DFT results

r2SCAN run on BaCaGe2 in Pnma finished: free-carrier plasma frequency = 1.31 eV, root-mean-square Fermi velocity = 2.82 ×10⁵ m/s, product of electrical resistivity ρ and carrier mean free path λ = 87.0 ×10⁻¹⁶ Ω m², minimum plasma frequency = 0.97 eV, ħω_p (max) = 1.71 eV, best-axis ρλ = 56.2 ×10⁻¹⁶ Ω m²
r2SCAN run on HfFe2P2 in I4/mmm finished: DOS at E_F = 0.39 per eV per atom
r2SCAN run on costibite cobalt sulfoantimonide in Pmn2_1 finished: n(Co 3d) per atom summed over filled states = 7.9, band center ε_3d − E_F of occupied Co states = -2.11 eV, n(Sb 5s) per atom summed over filled states = 1.7, band center ε_5s − E_F of occupied Sb states = -9.79 eV, n(Sb 5p) per atom summed over filled states = 3.1, band center ε_5p − E_F of occupied Sb states = -4.05 eV
r²SCAN + SOC run on CoSbS3 in Pnma finished: energy separation of the spin-split valence bands = 0.00 meV, valence-band spin-splitting strength α_v = 0.00 eV Å, CB spin splitting = 0.00 meV, conduction-band spin-splitting coefficient α = 0.00 eV Å
r2SCAN run on Cr4RhIr3 in Pmma finished: volume per atom = 13.6 Å³/atom
r²SCAN+rVV10 run on Ba3CrS5 in P6_3/mcm finished: n(Ba 5p) per atom summed over filled states = 6.0, band center ε_5p − E_F of occupied Ba states = -13.05 eV, n(Cr 3d) per atom summed over filled states = 4.7, band center ε_3d − E_F of occupied Cr states = -2.92 eV, n(S 3p) per atom summed over filled states = 5.1, band center ε_3p − E_F of occupied S states = -2.79 eV
r2SCAN run on AuTi4N2S in P-6m2 finished: ρλ along the worst axis = 23.0 ×10⁻¹⁶ Ω m²
r2SCAN run on Ti2WP2 in P4/mbm finished: ε_1 at 633 nm = -6.0, ε_2 at 633 nm = 20